Crystal; Space group; Case; Method; Remark; Result
hexagonal Pb1 S1 Se1 Zn1; P6₃mc; -; r2SCAN; -; hole mass (harmonic mean over directions) 0.649 m_e
monoclinic Ag2 F2 Se1 Sr2 Te1; Cm; -; r2SCAN; -; "hole mass (harmonic mean over directions) 0.587 m_e; energy relative to the P4mm order 2.916 meV/atom"
orthorhombic I4 Li2 Pb1; Imma; -; PBEsol; -; "hole mass (harmonic mean over directions) 0.117 m_e; shear modulus (Hill average) 9.57 GPa; Young's modulus (Hill average) 24.94 GPa; Poisson's ratio (Hill average) 0.303; longitudinal speed of sound in a polycrystal 2.600 km/s"
orthorhombic F5 Ga1 Zn1; Immm; under uniaxial strain of +3% in the [100] direction; PBEsol+D3(BJ); doubtful; hole mass (harmonic mean over directions) 3.073 m_e
orthorhombic Ba5 O14 Sr1 Ti4; Amm2; at 1.5 GPa; LAK; doubtful; hole mass (harmonic mean over directions) 1.453 m_e
monoclinic Cs1 H1 Sb1; C2/m; -; SCAN; -; hole mass (harmonic mean over directions) 0.475 m_e
monoclinic C₂₂H₁₄N₂O₂S; C2/c; +1.6% (100) biaxial strain, out-of-plane dimension fixed; HSE06+D3(BJ); doubtful; hole mass (harmonic mean over directions) 5.995 m_e
hexagonal BN; -; -; non-SCC DFTB+LJ (tight binding); doubtful; hole mass (harmonic mean over directions) 0.936 m_e
monoclinic Ca1 Cs2 Mn2 Te4; C2/m; (010)-plane biaxial strain: +1.6%; PBEsol; doubtful; hole mass (harmonic mean over directions) 0.530 m_e
monoclinic Cd2 Mg2 S5 Zn1; Cm; -; r2SCAN; doubtful; hole mass (harmonic mean over directions) 0.565 m_e
orthorhombic Al1 As1 B2 N2; Fmm2; -; r2SCAN+rVV10; -; hole mass (harmonic mean over directions) 0.639 m_e
monoclinic Ba2 Bi2 O5; P2₁/c; -; N12; -; hole mass (harmonic mean over directions) 1.576 m_e
orthorhombic Al3 Ga1 P2 Sb2; Amm2; under uniaxial strain of -3% in the [001] direction; r2SCAN+D3(BJ); -; "hole mass (harmonic mean over directions) 0.246 m_e; energy relative to the unstrained cell 5.106 meV/atom; uniaxial stress, positive in tension -2.171 GPa"
orthorhombic Ga5 N3 O3; Pmm2; in the Al₅N₃O₃ lattice; PBEsol; doubtful; hole mass (harmonic mean over directions) 1.944 m_e
rhombohedral As3 Ga7 Sb4; R3; -; r2SCAN; -; hole mass (harmonic mean over directions) 0.074 m_e
triclinic Ga2 S1 Se3 Zn1; P1; -; PBEsol; -; hole mass (harmonic mean over directions) 0.304 m_e